YAuTe2 (No. 166) / DFT (LDA) (remark: without LO-TO splitting) / ω_max(Γ) 231 cm⁻¹